DFT results

compound; space group; system; theory; mean electron mass [m_e]
SrCu2O2; I41/amd; -; GGA-PBEsol; 0.28
MgHgCd2Se4; P2221; 2 + 2 superlattice; rSCAN; 0.10